With HISS, we obtain for interstitial-type H defect near the boundary of non-crystalline Al2O3 on non-crystalline Si3N4 (2.3 Å into the amorphous Si3N4 from interface 2, bonded to 1 N at charge +1, bonded to 1 Si at charge -1) (remark: one site in one model; shallow levels aren't counted) a stable charge state at the VBM of amorphous Si3N4 of 1 e and an equilibrium defect charge in the n-type limit, EF = EC of amorphous Si3N4 of -1 e.